triclinic PbAuF5 [P-1]
functional: MVS
remark: doubtful
hole effective mass mh* harmonically averaged over directions: 0.453 m_e

monoclinic C22H18N4O6S2 [P21/c]
functional: r2SCAN+D3(BJ)-ATM
hole effective mass mh* harmonically averaged over directions: 4.310 m_e

triclinic C2BrNO [P-1], on the lattice of C2ClNO
functional: r2SCAN+D3(BJ)
remark: doubtful
hole effective mass mh* harmonically averaged over directions: 2.982 m_e

triclinic C10H10O4Te2 [P-1], at 1.5 GPa
functional: SG4
hole effective mass mh* harmonically averaged over directions: 1.040 m_e

monoclinic ScY2AlGaN5 [Cm]
functional: r2SCAN
hole effective mass mh* harmonically averaged over directions: 1.909 m_e

orthorhombic Cs2AuSb [Cmcm]
functional: r2SCAN+D3(BJ)
hole effective mass mh* harmonically averaged over directions: 1.222 m_e

monoclinic K2TiBr4I2 [C2/m], at 3 GPa
functional: PBEsol
hole effective mass mh* harmonically averaged over directions: 0.649 m_e
50th-percentile optical transition energy: 3.145 eV

triclinic C18H12N4 [P-1], at 0.5 GPa
functional: SCC-DFTB+LJ (tight binding)
remark: doubtful
hole effective mass mh* harmonically averaged over directions: 3.225 m_e